Computed values

La$_3$YPt$_8$ (R3m, rhombohedral) / r2SCAN / imaginary part of the interband dielectric function at 0.5 eV: 71 / imaginary part of the interband dielectric function at 0.75 eV: 64 / imaginary part of the interband dielectric function at 1 eV: 45 / imaginary part of the interband dielectric function at 1.25 eV: 28 / imaginary part of the interband dielectric function at 1.5 eV: 29 / imaginary part of the interband dielectric function at 2 eV: 26
TaV$_2$Se$_2$S$_4$ (P3m1, trigonal) / r2SCAN+rVV10 / theoretical energy band gap: 0.0 eV
K$_4$ZnO$_3$ (P$\bar{1}$, triclinic) / r2SCAN / convex hull distance ΔE$_{hull}$: 0.0 meV per atom / cohesive energy: 3.06 eV/atom / calculated density: 2.93 g/cm3
Cs$_2$SeI$_4$ (I4/mmm, tetragonal) / r2SCAN+rVV10 / bulk modulus B$_0$: 10 GPa
HfZr$_2$Ni$_9$ (P4/mmm, tetragonal) / r2SCAN / n(Hf 5d) per atom summed over filled states: 3.2 / occupied Hf 5d band center relative to the Fermi level: -4.11 eV / n(Zr 4d) per atom summed over filled states: 3.2 / occupied Zr 4d band center relative to the Fermi level: -4.04 eV / n(Ni 3d) per atom summed over filled states: 8.8 / occupied Ni 3d band center relative to the Fermi level: -2.93 eV
SrCuNpS3 (Cmcm), 237Np Mössbauer spectrum / r2SCAN / isomeric shift of Np referred to NpAl$_2$: 24 mm/s
NdMgNi4 (F-43m) / r2SCAN / formation enthalpy: -0.3 eV/atom
CaGa$_2$Al (Cmcm, orthorhombic) / r2SCAN / Ca-site V$_{zz}$: 1.17 ×10²¹ V/m² / EFG asymmetry (Ca): 0.46 / Ca quadrupolar coupling magnitude: 1.16 MHz / highest-frequency Ca NQR line: 0.242 MHz / Ga-site V$_{zz}$: 3.05 ×10²¹ V/m² / EFG asymmetry (Ga): 0.56